DFT results

Within r²SCAN+SOC, Ta2S3 (P21/m) (remark: doubtful: it includes the strain energy of another functional's geometry) is found to have a formation energy per atom of -1.17 eV/atom.

Within optB86b-vdW, the ZrNiSi (001) surface (I4/mmm) (6.5 Å film) is found to have a work function Φ of 3.27 eV.

Zinc-site cadmium in Ir3Zn (I4/mmm) (1 in 8) was studied in optB88-vdW (remark: doubtful: it includes the strain energy of another functional's geometry), where its substitutional energy equals 1.34 eV.

The (010) surface of SiGe (Cm) (5.9 Å film, hydrogen-capped) was studied in WC, where its calculated bandgap equals 1.44 eV. When Si0.5Ge0.5 (alloy, amorphous) is measured, the optical gap is 1.43 eV (film, hydrogenated a-Si,Ge:H, about 50 at.% Ge, magnetron sputtered, Tauc plot).

Within PBEsol+DMFT, silver-site cobalt in AgCu2PS4 (Pmn2_1) (1 in 4) is found to have a max. long-lived d moment (PM state) of 1.864 μB and a largest unscreened (instantaneous) d-shell local moment of 1.954 μB.

Within PBEsol, iridium-site cobalt in Y3Ir2Pd (Cmmm) (12.5% Co) is found to have an electronic density of states near the Fermi level (within about 0.4 eV) of 0.488 states/eV per atom, an electron spin polarization in an energy window around E_F of -2.12 %, a cell spin magnetic moment of 0.506 μB and a maximum atom-resolved spin moment of 0.682 μB.

La substituting for Gd in GdAg2 (I4/mmm) (1 in 9) was studied in r2SCAN, where its electronic density of states near the Fermi level (within about 0.4 eV) equals 0.439 states/eV per atom, its electron spin polarization in an energy window around E_F equals 4.84 %, its cell spin magnetic moment equals 58.6 μB and its maximum atom-resolved spin moment equals 7.174 μB.

Within HSE06, the BaAu2GeTe4 (010) surface (I222) (7.9 Å film) is found to have an average nearest-neighbor distance of 2.717 Å, a slab thickness between the outermost nuclei of 7.493 Å and a minimum nearest-neighbour distance of 2.594 Å.

Within LDA, gallium-site germanium (site 6 of 8) in Ga8TeSe5S2 (P1) (1 in 16) (remark: doubtful: the moment doesn't fit the electron count, so bands are partly filled on this k-mesh) is found to have a cell spin magnetic moment of 0.552 μB and a maximum atom-resolved spin moment of 0.105 μB.

Within PBEsol, a neutral vacancy on the iridium sublattice in IrCoCuSi (F-43m) (32-atom cell) is found to have an average displacement of first-nearest-neighbor atoms away from the defect site of -0.320 Å and a maximum atomic displacement in the host lattice of 0.677 Å.

Within r2SCAN, platinum-site tantalum (site 1 of 3) in PtS (platinum(II) sulfide) (P4_2/m) (1 in 16) is found to have an a-axis length of 6.466 Å, a c of 6.632 Å, a mean distance between the dopant and its 4 nearest neighbours of 2.497 Å and a relative variation of the volume per atom of 0.721 %.

Within r²SCAN+rVV10, a neutral vacancy on the fluorine sublattice in CdOsF6 (R-3) (32-atom cell) is found to have an electron spin polarization in an energy window around E_F of -99.77 % and a cell spin magnetic moment of 9 μB.

Within r2SCAN, BaSbO3 (R-3) (remark: doubtful) is found to have a directional harmonic mean hole mass ⟨1/m_h*⟩⁻¹ of 0.606 m_0.

the Cd5STe4 (100) surface (Imm2) (4.5 Å film) was studied in WC (remark: doubtful: it includes the strain energy of another functional's geometry), where its γ_surf equals 0.30 J/m^2.

Within CAM-B3LYP, the neutral magnesium self-interstitial in MgZn7SSe7 (Cm) (32-atom cell) (remark: doubtful) is found to have a calculated largest spacing between adjacent energy levels near the Fermi level of 3.522 eV.

Within HISS, Pb substituting for Tl in CsHgTlCl6 (P312) (1 in 6) is found to have a calculated largest spacing between adjacent energy levels near the Fermi level of 1.671 eV, a calculated gap between the highest occupied and lowest unoccupied levels of 1.153 eV, a cell spin magnetic moment of 1 μB and a maximum atom-resolved spin moment of 0.237 μB.

Within r2SCAN, HP2-silicon disulfide is found to have a calculated largest spacing between adjacent energy levels near the Fermi level of 3.180 eV and a calculated gap between the highest occupied and lowest unoccupied levels of 3.180 eV.

Within PBEsol, V3W3Mo2 (Immm) is found to have a compression modulus of 269 GPa.

Within SOGGA, Cu4TlIn3Te8 (C2) (remark: doubtful: it includes the strain energy of another functional's geometry) is found to have a formation energy referenced to the I-42d phases of CuInTe2 and CuTlTe2 of 0.655 meV per atom.

VNi4Al (C2/m) was studied in PET-OMat-S (machine-learned potential), where its atomic volume equals 11.5 Å³ per atom.

Within HSE06, the Pd6CuZn2 (100) surface (Fmmm) (4.0 Å film) is found to have a calculated bandgap of 0.00 eV.

Within r2SCAN, URhAl (P-62m) is found to have an electronic density of states near the Fermi level (within about 0.4 eV) of 1.133 states/eV per atom, an electron spin polarization in an energy window around E_F of 45.55 % and a maximum atom-resolved spin moment of 2.006 μB. Measurements on URhAl (P-62m) find an ordered moment of 0.94 μB (ZrNiAl type, for U, polarized neutron diffraction).

CsRb7As2I2 (Pm) was studied in r2SCAN, where its formation energy per atom equals -0.86 eV/atom.

Within TM, Ba substituting for Rb (next to 3 Cu, 4 K, 4 Rb and 3 Sb) in Rb3K2CuSb2 (R-3m) (1 in 12) is found to have a calculated largest spacing between adjacent energy levels near the Fermi level of 0.885 eV and a calculated gap between the highest occupied and lowest unoccupied levels of 0.000 eV.